Computed values

According to r²SCAN on r²SCAN+rVV10 geometries, reacted acetic acid (split into C2H3O2 (on Al) and H (on N)) on bare AlN(10-10) (coverage 1.08 per nm²) (remark: other products may be lower) has a shift of the vacuum level by the adsorbate (relative to the adsorbate-free surface) of -0.74 eV.
According to r²SCAN, tin-doped In₂O₃ (Ia-3) with [Sn_In] = 1.9×10²¹ cm⁻³ (6.25% of that sublattice) (dopants: neutral and periodic, site neighbors: 6 O, lattice: undoped r2SCAN, site symmetry: -3, SOC: off) (remark: not checked against measurements; another form is close in energy, and other methods may prefer it) has a band velocity relative to the undoped band's (corrected for the array's band folding, at the Fermi surface) of 1, a spectral weight kept by the unfolded band (at the Fermi surface) of 98 %, a share of the band on Sn (at the Fermi surface) of 4.0 % and a share of the band on the replaced atom before doping (at the Fermi surface) of 3.5 %.
According to r²SCAN ΔSCF on r²SCAN+rVV10 geometries, an F atom (in F4W; bonded to W; one of 2 alike) of reacted WF6 (split into F4W (on Si and Ti), F (on Si and Ti) and F (on Ti)) on bare C54-TiSi2(001) (coverage 0.64 per nm²) (remark: its lab check passed, but had no case like this; the thin slab distorts; the surface is metastable, as it has a lower form; other products may be lower) has a core-level F 1s binding energy (from the Fermi level, calibrated to one measured line) of 684.51 eV.
According to r²SCAN + SOC, Pt₅HgP (P4/mmm) (crystal structure from r2SCAN) has a product ρλ of resistivity and mean free path (constant mean free path, along a) of 16.3 ×10⁻¹⁶ Ω m², a product ρλ of resistivity and mean free path (constant mean free path, along c) of 19.5 ×10⁻¹⁶ Ω m² and a product ρλ of resistivity and mean free path (constant mean free path, from the conductivity's mean over directions) of 17.3 ×10⁻¹⁶ Ω m².
At the harmonic transition-state theory on rev-vdW-DF2 level, the step NH₃* + O* → NH₂* + OH* on Ir(111) with a preadsorbed O coverage of 7.8 nm⁻² (supercell area of 1.03 nm²) (remark: this method missed its lab check on clean surfaces' barriers) shows a log10 of the forward rate constant in s⁻¹ (200 °C, per site at unit coverages) of 5.7, a log10 of the forward rate constant in s⁻¹ (300 °C, per site at unit coverages) of 7.1, a log10 of the forward rate constant in s⁻¹ (400 °C, per site at unit coverages) of 8.1 and a log10 of the backward rate constant in s⁻¹ (300 °C, per site at unit coverages) of 13.1.
According to ωB97M-V/SMD//B3LYP-D4, the aqueous oxidation of the Ge-Si bond of Ge(OSiH3)2(SiH3)-SiH3 (a cluster model of SiGe under its native oxide) by H2O2 (3 further explicit waters, etchant at 1 mol/L, multistep oxidation) (remark: this method missed its lab check; ωB97M-V's barriers for Ge and SiGe are far above those from measured etch rates) has a Gibbs energy barrier at 25 °C (largest rise from the reactants or any minimum reached first) of 95.4 kJ/mol, a log10 of the Eyring rate per bond in s⁻¹ (25 °C, 1 mol/L of etchant) of -3.9 and a log10 of the second-order Eyring rate constant per bond in L mol⁻¹ s⁻¹ (25 °C, dilute limit) of -3.9.
At the transition-state theory on r²SCAN+rVV10 level, the reaction O-H* + Hf(NMe2)4 → O-Hf(NMe2)3* + HNMe2 (Hf(NMe2)4 = tetrakis(dimethylamido)hafnium) at a full inhibitor layer of (dimethylamino)trimethylsilane (bound by SiMe3(NMe2) + H* → SiC3H9* + C2H7N; 0.7 per nm²) on model SiOCH: methylated a-SiO₂, 2.8 Si-CH₃ nm⁻², 1.4 OH nm⁻² (supercell area 1.45 nm², p_gas = 10 Pa) (remark: not checked against measurements; from a constrained structure, not a true saddle; one patch of a glass that a learned potential made; the slab may have a lower form; the top may be a constrained point on the way into the layer; with estimated vibrations) shows a log10 of the net rate per site in s⁻¹, ignoring competing reactions (150 °C) of -3.6, a log10 of the net rate per site in s⁻¹, ignoring competing reactions (250 °C) of -3.9 and a log10 of the net rate per site in s⁻¹, ignoring competing reactions (350 °C) of -4.1.
At the optB88-vdW//rev-vdW-DF2 level, the reaction W((CH3)3CN)2(CH3NCH2)(N(CH3)2)* → W((CH3)3CN)2(N(CH3)2)* + CH3NCH2* on W(110) (remark: this method puts whole depositions too far uphill) shows a reaction energy (each species adsorbed separately) of -0.74 eV.
At the r²SCAN-D4/SMD//B3LYP-D4 level, water attack on Si(OH)₂F-H with Si–H bond rupture in aqueous media (3 additional explicit water molecules, pure water, associative mechanism) (remark: this method missed its lab check; the change with temperature is unreliable) shows a log10 of the Eyring rate per bond in s⁻¹ (80 °C, in pure water) of 2.4 and a log10 of the Eyring rate per bond in s⁻¹ (160 °C, in pure water) of 2.8.
At the r²SCAN+rVV10 level, the reaction Si-Si + NH3 → Si-NH2 + H-Si of one molecule with one Si-Si bond in hydrogenated amorphous silicon carbide (SiC:H) with 42% H (modelled as Si40C44H60) (at one 2.39 Å bond picked for a low product, with the attacked Si bonded to 1 H, 2 C and 1 Si, and the leaving Si to 2 C and 2 Si at angles of 95°, 115° and 130° to the bond, in the product) (remark: the glass is a bond-switching model) shows a distance from the attacked Si to the leaving Si of 3.41 Å, a distance from the attacked Si to the molecule's N of 1.71 Å, a distance from the molecule's N to the transferred H of 3.04 Å and a distance from the leaving Si to the transferred H of 1.48 Å.
At the r²SCAN+rVV10 level, calcium- and titanium-codoped wurtzite GaN, with 8.33% and 8.33% of cation sites occupied, respectively ((0001) layer biaxially strained by +2%, one Ga₄₀Ca₄Ti₄N₄₈ quasirandom cell, no configurational averaging) shows a mean Born effective charge of Ga (perpendicular to c) of 2.72 e, a mean Born effective charge of Ga (along c) of 2.82 e, a mean Born effective charge of Ca (perpendicular to c) of 2.14 e, a mean Born effective charge of Ca (along c) of 2.46 e, a mean Born effective charge of Ti (perpendicular to c) of 3.53 e and a mean Born effective charge of Ti (along c) of 4.11 e.
According to PBE0-D3(BJ)//ωB97X-D3(BJ), the reactant complex of the gas-phase protolysis Si(CH3)3(N(CH3)2) + HCl → SiCl(CH3)3 + HN(CH3)2 (multiplicity: singlet) (remark: not checked against measurements) has an enthalpy at 298 K relative to the separated reactants of -59.1 kJ/mol.
At the B2GP-PLYP-D3(BJ)//ωB97X-D3(BJ) level, electron-attachment-induced OCH₂CF₃ loss from gas-phase HfCl₃(OCH₂CF₃) giving HfCl₃⁻ (remark: not checked against measurements) shows a thermochemical threshold energy at 0 K of 4.17 eV.
According to r²SCAN+rVV10, the etch step HF(g) → F (on 1 Al) + H (on 3 Al) (HF breaking its H-F bond) on uncovered Al(111) surface (1.10 nm² supercell) has a F-H distance at the transition state (a bond that the reaction breaks) of 1.14 Å and a lower bound on the transition state's imaginary frequency of 909 cm-1.
According to optB88-vdW//r²SCAN+rVV10, the reaction Hf(NMe2)4 → Hf(NMe2)3* + NMe2* (Hf(NMe2)4 = tetrakis(dimethylamido)hafnium) on bare Pt(111) (1.07 nm² cell) (remark: not checked against measurements; its electronic state is in doubt) has a reaction energy (from the separated reactants to the adsorbed products, with the surface annealed) of -3.11 eV.
At the PW6B95-D3(BJ)//ωB97X-D3(BJ) level, the gas-phase reaction Hf(CH3)2Cp2 + C6H5OH → Hf(OC6H5)(CH3)Cp2 + CH4 (second reactant: a molecular model of a phenolic hydroxyl; surface modeled: an oxidised carbon mask, or a resist) (remark: not checked against measurements) shows an activation enthalpy at 298 K (from separated reactants, singlet path) of 15.6 kJ/mol.
According to r²SCAN+rVV10, layered hexagonal (held flat) GaN with Ca on 16.7% of the cation sites and Ta on 8.33% of the cation sites (stress-free, one quasi-random Ga36Ca8Ta4N48 cell) has an effective coordination number of N of 3.7 and a mean bond length of N of 2.009 Å.
According to PBE0-D3(BJ), the gas-phase reaction [WOCl4]2 → 2 WOCl4 (remark: not checked against measurements) has a dissociation enthalpy at 298 K of 39.1 kJ/mol and a reaction entropy at 298 K and 1 bar of 179 J/(mol K).
At the r²SCAN+rVV10 level, the band of the bend of GeH bonded to three Ge (2 modes per cell) at the reacting site before the step GeH4(g) → GeH3* + H* (at two bonded surface atoms (bare Ge and bare Ge)) on Ge(110) with adsorbed H covering the rest of the surface (1.4 nm² surface cell) (remark: not checked against measurements; this method's intensities are noisy on Si and Ge, and weak ones by twofold or more) shows an infrared intensity (per cell, field normal to the surface) of 0.6 km/mol.
At the ωB97X-D3(BJ) level, gaseous CClBrI⁺ (singlet, cation of: bromochloroiodomethyl radical) shows a zero-point energy of 0.193 eV.
At the r²SCAN level, interstitial H in amorphous Ga-Zn oxide (Ga:Zn = 5:1) (charge -1, as a hydroxyl whose O is bonded to Ga at 1.88 Å, Ga at 2.07 Å, with the next O 1.75 Å from H) (remark: a learned potential made the glass; this method's wavenumbers just missed their lab check) shows a harmonic O-H stretch wavenumber of 3272 cm-1, a O-H bond length of 0.989 Å and a Bader charge of H of 0.62 e.
According to r²SCAN+rVV10, the reaction C6H11O* + H2 → C6H12O + H* at a full inhibitor layer of 3-hexyne (bound by hexyne + H* → C6H11*; 2.7 per nm²) on amorphous TiO₂ with 4.1×10¹⁴ OH/cm² (surface cell area 1.46 nm²) (remark: one patch of a glass that a learned potential made) has a H-O distance at the transition state (a bond that the reaction forms) of 1.15 Å, a H-Ti distance at the transition state (a bond that the reaction forms) of 1.87 Å, a H-H distance at the transition state (a bond that the reaction breaks) of 1.10 Å, a O-Ti distance at the transition state (a bond that the reaction breaks) of 2.10 Å, a lower bound on the transition state's imaginary frequency of 857 cm-1 and a zero-point correction to the transition-state energy (relative to the separated reactants) of 0.11 eV.
According to GGA-PBEsol, a lone copper adatom at a B step on Cu(111) whose edge has germanium in every second site (remark: the same calculation in r2SCAN+rVV10 missed its lab check on metal adatoms; the added element's arrangement is assumed) has an adsorption energy at the step's foot, from the free atom (negative if bound) of -3.678 eV.
At the HSE06 on r²SCAN geometries level, a Zn atom (bonded to 4 O; to 5 O without the defect; 2.36 Å from the defect) at an O vacancy holding one H (charge -1; as H on metal; the missing O was bonded to 4 Zn; nearest metals Zn at 1.8 Å, Zn at 1.9 Å, Zn at 2.4 Å, Zn at 2.6 Å and Zn at 3.2 Å) in indium zinc oxide (amorphous, 1 In per 5 Zn) (remark: such values missed their lab check; a learned potential made the glass; it may ionize in a larger cell; metals trap two of the electrons, and in HSE06 such forms are almost never as stable as charge +1) shows a quadrupole coupling C_Q of ⁶⁷Zn of -18.3 MHz.
At the PBEsol on HSE06 geometries level, the Al_Si–Au_Si center in silicon-I (charge -1, spin 1/2, about Cs symmetry, nucleus: Si with 3 Si at 2.34 to 2.37 Å and 1 Al at 2.43 Å, 4.49 Å from the atom with the most spin, mean of 2 alike) (remark: the isotropic part lacks core polarization) shows an isotropic ²⁹Si hyperfine coupling a of -13.4 MHz and an axial ²⁹Si hyperfine coupling b (A∥ = a + 2b) of -3.82 MHz.
According to r²SCAN+rVV10//rev-vdW-DF2, Al(Me-amd)(CH₃)₂(ads) → Al(CH₃)₂(ads) + Me-amd(ads) on CoAl(110) (Al/Co-terminated) (Me-amd: N,N'-dimethylacetamidinate) (remark: the same calculation in rev-vdW-DF2 missed its lab check; a bond is so stretched that an adsorbate may be little more than its pieces; the barrier may be far too high, as the path may not begin at the reactant's lowest pose; the slab's lower magnetic state isn't used) has an activation barrier from the adsorbed reactant of 0.51 eV.
At the scalar-relativistic PBE0 level, the Al + La system (two neutral atoms in free space) (lowest state identified, atoms colliding head-on, vs. initial relative kinetic energy) (remark: not checked against measurements) shows a distance of closest approach (at 1000 eV) of 0.551 Å and a distance of closest approach (at 3000 eV) of 0.3714 Å.
According to r²SCAN+rVV10, a short-circuited capacitor of tetragonal P4mm BaTiO₃(001) with TiC(001) electrodes (16 cation planes thick, ending in TiO2 below and BaO above, rock-salt TiC strained to fit the film, abrupt single-domain model) (remark: not checked against measurements; the electrode is strained by up to 8.2%; sensitive to the k-mesh; carriers spilled into the film in r2SCAN+rVV10, so barriers and fields reflect a pinned band edge, not the interface) has a difference between the polarities in the two interfaces' mean electron barrier (polarized up minus down) of 0.68 eV.
At the optB88-vdW//rev-vdW-DF2 level, HF adsorbed at the Si-terminated (011) face of MnP-structured RhSi, with axes b < a < c (remark: the same calculation in rev-vdW-DF2 missed its lab check) shows an adsorption energy (negative if bound) of -0.33 eV.
At the r²SCAN on HSE06 geometries level, the N_O–V_O center in B4 zinc(II) oxide (charge +2, spin 1/2, about Cs symmetry, nucleus: O with 4 Zn at 1.89 to 2.01 Å, 3.24 Å from the atom with the most spin, mean of 2 alike) shows a quadrupole coupling eQVzz/h of ¹⁷O of -1.02 MHz and a net spin on the atom (in its Voronoi cell) of 0.015 electrons.
At the HSE06 on r²SCAN geometries level, a Zn atom (bonded to 4 O; to 5 O without the defect; 2.36 Å from the defect) at an O vacancy holding one H (charge -1; as H on metal; the missing O was bonded to 1 In and 3 Zn; nearest metals In at 1.6 Å, In at 1.8 Å, Zn at 2.0 Å, Zn at 3.6 Å and In at 3.9 Å) in amorphous InGaZnO₄ generated with a cooling rate of 270 K/ps (remark: such values missed their lab check; a learned potential made the glass; metals trap two of the electrons, and in HSE06 such forms are almost never as stable as charge +1; includes a lasting rearrangement of the glass) shows a quadrupole coupling C_Q of ⁶⁷Zn of 25.7 MHz.
At the r²SCAN+rVV10 level, a single CH₄ molecule on freestanding graphene with a pore formed by removing two fused rings (ten carbons) and capping each of the 8 edge atoms with one H (physically adsorbed) shows a largest displacement of an atom of the sheet of 0.21 Å and a net spin moment of 0.00 μB.